| Crystal | Space group | Theory | Result | experiment |
|---|---|---|---|---|
| Li16Nb2ON8 | R-3 | DFT (r2SCAN) | energy of formation -1.02 eV per atom | - |
| PdPtF6 | R-3 | DFT-PBE | net moment 0.25 μB per atom | saturation moment per atom 0.212 μB (LiSbF6 type, 4.2 K, magnetization vs 1/H) |
| Na2MnBr4 (sodium manganese bromide) | Cmmm, #65 | r2SCAN+U+rVV10 | volume 27.7 Å³ per atom | - |
| ZnGaAsTe | R3m, #160 | r2SCAN+rVV10 | bulk modulus 61 GPa | - |
| Rb2Li2SnO4 | P21/c | DFT (r2SCAN) | net moment 0.00 μB per atom | - |
| KLi2CuCl4 | I-42m | r2SCAN+rVV10 | net moment 0.00 μB per atom | - |
| Li2ZrBr5Cl | Cc, #9 | hybrid DFT (HSE06) | calculated band gap 3.97 eV | - |
| Ce-Pd-Al compound CePd4Al8 | I4/mmm, #139 | DFT-PBE | volume 16.6 Å³ per atom | - |
| spinel MnSc2Se4 | - | DFT (r2SCAN) | energy of formation -1.68 eV per atom | - |
| Ca3Bi2 (calcium bismuthide) | Cmc2_1, #36 | r2SCAN+rVV10 | density 5.24 g/cm³; cohesive energy 3.35 eV/atom | - |
| LiTiO2 (lithium titanium oxide) | Fddd, #70 | r2SCAN+U | largest atomic moment 0.65 μB; magnetisation 0.00 T; lead of parallel spins over the best other order -33 meV per magnetic atom | - |
| Tl3Lu2Br9 (thallium lutetium bromide) | P-3m1, #164 | DFT-PBE | net moment 0.00 μB per atom | - |